We ran HSE06 on wurtzstannite copper zinc silicon selenide and found that its net moment is 0.0 μB per atom. We ran r2SCAN on hexagonal OsZrGe (space group #189) and found that its energy of formation is -0.7 eV per atom.